crystal, symmetry, case, functional, remark, magnetic moment [μB per atom]
Ru-Ir-Co compound Ru3Ir2Co, C2/m, under biaxial strain of -1% in the (100) plane, LDA, -, 0.00
nickel oxide (NiO), -, two-dimensional (2D) nanosheet, PBEsol, -, 0.53
vanadium tin sulfide (VSnS4), P-3m1, uniaxially strained by -2% along [1-100], LDA, -, 0.16
europium copper silicide (EuCu9Si4), I4/mcm, -, PBE+U, -, 0.50
V2Se3Te, -, "sheet, -2.4% biaxial strain in its plane", HSE06, -, 0.33
strontium ruthenium tin oxide (Sr2RuSnO6), I4/m, -, LAK, -, 0.20
HgMn5Se2Te4, P3m1, -, HSE06, -, 2.08
CuAu-I-type MnPd, -, -, LDA, not the ground state, 2.17
potassium lithium cobalt fluoride (KLiCoF4), P6_3, -, PBE+U, -, 0.43
Co-Pt-Ni compound Co3PtNi8, C2/m, -, r²SCAN, -, 1.01
sodium manganese iridium oxide (NaMnIrO4), P4_322, -, PBE+U, -, 0.43
MnPTe3, C2/m, -, vdW-DF, -, 0.00
niobium zirconium chromium nitride (NbZrCrN3), I4mm, -, WC, not the ground state, 0.40
Pb5HfMn4O15, Cmm2, -, PBE+U, -, 0.49
magnesium cadmium copper oxide (MgCdCuO3), P3m1, -, PW91, -, 0.00
Mn-Fe-Pt compound MnFe4Pt5, P2/m, -, PBE, not the ground state, 1.68